Simulation summary

## hexagonal lanthanum sesquioxide, tin at the lanthanum position, total magnetization (μB): 1 for q = 0, 0 for q = -1
r²SCAN + one-dimensional multiphonon theory with HSE06 coupling results
remark: one charge is never the lowest (negative U); the host also self-traps holes; from an extrapolated curve; other routes probably dominate; such values missed their lab check badly, and real capture can be far faster
hole capture cross-section σ_p at 300 K via direct multiphonon emission, defect charge q = -1 before capture: 7.9e-16 cm²

## zinc-blende SiGe in F-43m, C on Si's site next to a vacancy of Ge, an ordered alloy, net spin 1 μB at charge -1 and 0 μB at charge -2
HSE06 + one-dimensional multiphonon theory results
remark: the same atoms are lower as another defect; such values missed their lab check badly, and real capture can be far faster
σ_n (direct multiphonon, 300 K, q = -1): 3.8e-16 cm²
σ_n (direct multiphonon, 150 K, q = -1): 1.1e-16 cm²
σ_n (direct multiphonon, 450 K, q = -1): 6.2e-16 cm²
C_n (300 K, direct multiphonon capture, defect charge q = -1 before capture): 7.7e-09 cm³/s
E_σ for electron capture near 300 K, initial charge state q = -1: 0.04 eV

## zincblende gallium monoarsenide in F-43m, #216, tantalum at the gallium position, total magnetization (μB): 0 for q = +2, 1 for q = +1
DD-r²SCAN + one-dimensional multiphonon theory with HSE06 coupling results
remark: other routes probably dominate; such values missed their lab check badly, and real capture can be far faster
hole capture cross-section σ_p at 300 K via direct multiphonon emission, defect charge q = +1 before capture: 7.3e-19 cm²

## monoclinic HfO2 in P21/c, C on O's site next to La on Hf's site, on the O site with 3 Hf neighbours at a mean 2.08 Å, net spin 1 μB at charge +2 and 2 μB at charge +1, in a metastable form at charge +1
DD-r²SCAN + one-dimensional multiphonon theory with HSE06 coupling results
remark: it has rearranged away from the named sites; one charge is never the lowest (negative U); from an extrapolated curve; other routes probably dominate; such values missed their lab check badly, and real capture can be far faster
σ_n (direct multiphonon, 300 K, q = +2): 7.3e-17 cm²

## antiferrodistortive strontium titanium trioxide, ruthenium at the titanium position, total magnetization (μB): 2 for q = 0, 1 for q = -1
r²SCAN + one-dimensional multiphonon theory with HSE06 coupling results
remark: depends on the cell's size; may include a distortion of the host itself; from an extrapolated curve; other routes probably dominate; such values missed their lab check badly, and real capture can be far faster
hole capture cross-section σ_p at 300 K via direct multiphonon emission, defect charge q = -1 before capture: 4.2e-19 cm²

## HfZrO4 in Pc, Y on Zr's site next to a vacancy of O, on the O site with 1 Hf + 2 Zr neighbours at a mean 2.11 Å, net spin 1 μB at charge +2 and 0 μB at charge +1
HISS + one-dimensional multiphonon theory with HSE06 coupling results
remark: the host also self-traps holes; from an extrapolated curve; such values missed their lab check badly, and real capture can be far faster
hole capture cross-section σ_p at 300 K via direct multiphonon emission, defect charge q = +1 before capture: 1.5e-16 cm²

## diamond cubic elemental silicon in Fd-3m, #227, nitrogen–germanium defect pair (N_i–Ge_Si), total magnetic moment 1 μB for q = 0 and 0 μB for q = -1, metastable configuration at q = -1
r²SCAN + one-dimensional multiphonon theory with HSE06 coupling results
remark: one charge would lose its carrier to a band; such values missed their lab check badly, and real capture can be far faster
σ_n (direct multiphonon, 300 K, q = 0): 2.9e-15 cm²

## corundum (aluminum(III) oxide), copper at the aluminum position, total magnetization (μB): 2 for q = 0, 1 for q = -1
DD-r²SCAN + one-dimensional multiphonon theory with HSE06 coupling results
remark: other routes probably dominate; such values missed their lab check badly, and real capture can be far faster
hole capture cross-section σ_p at 300 K via direct multiphonon emission, defect charge q = -1 before capture: 2e-23 cm²

## 3C-carborundum in F-43m, #216, iron at the silicon position, total magnetization (μB): 3 for q = +1, 4 for q = 0
r²SCAN + one-dimensional multiphonon theory with HSE06 coupling results
remark: a lower electronic state was found; from an extrapolated curve; such values missed their lab check badly, and real capture can be far faster
hole capture cross-section σ_p at 300 K via direct multiphonon emission, defect charge q = 0 before capture: 2e-15 cm²

## germanium-I, nitrogen–aluminum defect pair (N_Ge–Al_Ge), total magnetization (μB): 1 for q = -1, 0 for q = -2
HSE06 + one-dimensional multiphonon theory results
remark: one charge is never the lowest (negative U); the carrier changes its orbital on the way; such values missed their lab check badly, and real capture can be far faster
σ_n (direct multiphonon, 300 K, q = -1): 7.6e-15 cm²
σ_n (direct multiphonon, 150 K, q = -1): 7.2e-15 cm²
σ_n (direct multiphonon, 450 K, q = -1): 7e-15 cm²
C_n (300 K, direct multiphonon capture, defect charge q = -1 before capture): 1.9e-07 cm³/s
E_σ for electron capture near 300 K, initial charge state q = -1: 0.00 eV

## sinoite (disilicon dinitride oxide), vanadium at the silicon position, total magnetization (μB): 0 for q = +1, 1 for q = 0
r²SCAN + one-dimensional multiphonon theory with HSE06 coupling results
remark: depends on where the coupling is taken; such values missed their lab check badly, and real capture can be far faster
hole capture cross-section σ_p at 300 K via direct multiphonon emission, defect charge q = 0 before capture: 2.5e-19 cm²

## wurtzite gallium mononitride in P63mc, #186, hydrogen–manganese defect pair (H_i–Mn_Ga), total magnetization (μB): 4 for q = +1, 5 for q = 0
HSE06 + one-dimensional multiphonon theory results
remark: from an extrapolated curve; such values missed their lab check badly, and real capture can be far faster
hole capture cross-section σ_p at 300 K via direct multiphonon emission, defect charge q = 0 before capture: 5.8e-15 cm²
hole capture cross-section σ_p at 150 K via direct multiphonon emission, defect charge q = 0 before capture: 5.9e-15 cm²
hole capture cross-section σ_p at 450 K via direct multiphonon emission, defect charge q = 0 before capture: 6.4e-15 cm²
direct multiphonon rate coefficient for hole capture at T = 300 K into the defect with initial charge q = 0: 5.8e-08 cm³/s
E_a of the hole-capture cross-section σ_p(T) around 300 K (initial charge state q = 0): 0.00 eV